DFT results

- tantalum(III) nitride (TaN), film with its surfaces parallel to the (10-10) planes, around 8 Å in thickness: DFT (PBE) density of states within about 0.2 eV of the Fermi energy 0.375 states/eV per atom
- HfZrN2 (P4/mmm): DFT (PBE) formation energy -1.75 eV/atom
- Sc<sub>3</sub>AlInN<sub>5</sub> (Imm2): DFT (PBE) (remark: doubtful) electron band mass 0.40 m_e
- tetragonal zircon BiVO4 (I41/amd), (110) surface, 10.3 Å film: DFT (PBEsol) E<sub>vac</sub> − E<sub>VBM</sub> 7.65 eV
- CoPt2Ni (Pmmm), (110) surface, 6.5 Å film: DFT (PBE) work function φ 5.22 eV
- α-quartz germanium(IV) oxide(0001), 9.6 Å slab: SevenNet-l3i5 (machine-learned potential) E<sub>surf</sub> 0.49 J m-2
- ZnS (Cm), neutral S vacancy (site 4 of 5), 30-atom cell: DFT (PBE) avg. 1NN radial relaxation around the defect (+ outward, − inward) -0.246 Å, largest displacement of a host atom 0.486 Å
- Sc<sub>3</sub>Zn<sub>2</sub>InO<sub>8</sub> (Cm), Zr incorporated on the Sc sublattice (Zr<sub>Sc</sub>) (site 3 of 3), 1/6 substitution: DFT (PBEsol) a 17.60 Å, b-axis lattice constant 3.385 Å, unit-cell parameter c 5.908 Å, doped-site bond distance d<sub>avg</sub>, averaged over the 5 nearest neighbours 2.024 Å, relative change in mean atomic volume 1.331 %
- β-AlCo: DFT (PBE) bulk modulus K 180 GPa [experimental value: bulk modulus = 162 GPa (CsCl type)]
- HfTiSi<sub>2</sub> (P2<sub>1</sub>/m): DFT (PBE) formation energy -0.77 eV/atom
- Nb<sub>2</sub>WRuN<sub>3</sub>(100) (Imm2), 8.4 Å slab: DFT (PBEsol) E<sub>surf</sub> 1.61 J m-2
- SrZn<sub>5</sub> (P6/mmm): DFT (r2SCAN) computed VBM–CBM gap 0.00 eV
- TaW<sub>3</sub>Ag(010) (Cm), 9.1 Å slab: DFT (PBEsol) average nearest-neighbor distance ⟨d<sub>NN</sub>⟩ 2.665 Å, slab thickness d between the centres of the outermost atoms 7.203 Å, separation of the closest pair of atoms 2.618 Å
- indium gallium zinc oxide (InGaZnO<sub>4</sub>) (R3m), N incorporated on the O sublattice (N<sub>O</sub>) (next to 3 In and 1 Zn), 1/16 substitution: PBE+D4 (remark: doubtful: it includes the strain energy of another functional's geometry) ΔE<sub>sub</sub> 4.83 eV
- In<sub>5</sub>P<sub>2</sub>As<sub>3</sub> (Cm), C incorporated on the P sublattice (C<sub>P</sub>) (site 2 of 2), 1/6 substitution: DFT (PBEsol) (remark: doubtful) ΔE<sub>sub</sub> 3.26 eV
- CuTlSe2 (I-42d), (110) surface, 8.3 Å film: hybrid DFT (HSE06) computed minimum direct energy gap 0.732 eV
- Ag<sub>3</sub>Cu<sub>3</sub>N<sub>2</sub> (P-4m2), Pb incorporated on the Ag sublattice (Pb<sub>Ag</sub>) (site 2 of 2), 1/12 substitution: DFT (PBE) a 4.059 Å, unit-cell parameter c 8.497 Å, doped-site bond distance d<sub>avg</sub>, averaged over the 2 nearest neighbours 2.665 Å, relative change in mean atomic volume 2.401 %
- AlInCs2Br2Cl4 (I4/mmm, #139): DFT (PBEsol) (remark: doubtful: the cell and its end members may not have kept one structure) formation energy referenced to the Fm-3m phases of Cs<sub>2</sub>InAlBr<sub>6</sub> and Cs<sub>2</sub>InAlCl<sub>6</sub> 2.832 meV per atom
- HfTiN (Cmmm): DFT (r2SCAN) density of states within about 0.2 eV of the Fermi energy 0.418 states/eV per atom
- Fe<sub>4</sub>Ni (I4/m): DFT (PBEsol) formation energy 0.04 eV/atom
- hcp aluminium(10-10) (P6<sub>3</sub>/mmc), 19.7 Å slab: PW91 (remark: doubtful: it includes the strain energy of another functional's geometry) E<sub>surf</sub> 0.75 J m-2 [experimental value: Al (fcc, Fm-3m): mean surface energy = 1.169 J/m² (polycrystal, ultrasonic measurement)]
- In<sub>3</sub>AsSb<sub>2</sub> (P-3m1): WC density of states within about 0.4 eV of the Fermi energy 0.482 states/eV per atom
- Mg<sub>4</sub>CdS<sub>5</sub>(100) (I-4m2), 4.0 Å slab: PW91 computed minimum direct energy gap 3.227 eV
- TaNb<sub>2</sub>C<sub>3</sub>(010) (Immm), 4.4 Å slab: WC (remark: doubtful) density of states within about 0.2 eV of the Fermi energy 0.330 states/eV per atom
- MgZnO<sub>2</sub>(100) (Pmn2<sub>1</sub>), 9.9 Å slab: DFT (LDA) electron affinity 4.10 eV
- Sb<sub>4</sub>STe<sub>5</sub> (P1), neutral Sb self-interstitial (Sb<sub>i</sub>), simulation box of 30 atoms: PBE+D3(BJ) largest displacement of a host atom 2.669 Å
- Sn2GeSi (R3m): hybrid DFT (HSE06) computed minimum direct energy gap 0.547 eV
- Co<sub>4</sub>Pd<sub>3</sub>, film with its surfaces parallel to the (100) planes, ~10 Å thick ({211} of the parent cubic lattice), outermost Pd replaced by Pt: r2SCAN+rVV10 work function φ 5.21 eV
- TaW2 (Fmmm), (001) surface, 20.3 Å film: DFT (r2SCAN) density of states within about 0.2 eV of the Fermi energy 0.518 states/eV per atom
- TiTaNbC<sub>3</sub> (Cm), neutral Ta antisite on the Ti site (Ta<sub>Ti</sub>), 24-atom simulation cell, +0.75% equibiaxial strain parallel to (10-10): DFT (r2SCAN) density of states within about 0.4 eV of the Fermi energy 0.310 states/eV per atom
- Mn2ZnAl (P4/mmm), (110) surface, 5.7 Å film: DFT (PBEsol) E<sub>surf</sub> 2.07 J m-2
- Ge<sub>3</sub>Si<sub>7</sub> (Cm), Ga incorporated on the Si sublattice (Ga<sub>Si</sub>) (site 2 of 7), 1/21 substitution: PET-OMat-S (machine-learned potential) ΔE<sub>sub</sub> 0.24 eV